First-principles data

PBEsol gives interstitial C at the (10 -9 -1 7)/(5 -11 6 7) asymmetric grain boundary (22°) of hcp Ru (MLFF-screened site, rank 85 out of 101 counting from the most stable, areal solute concentration 0.84 atoms/nm²) (remark: not checked against measurements) a segregation energy, E_seg = E(segregated) − E(most stable site in bulk Ru) of 0.07 eV.